{"compound": "Zr5TaRu8Al2", "space_group": "P2/m, #10", "method": "DFT-r2SCAN", "mean Al–neighbor distance (14 nearest neighbors) [Å]": 2.924}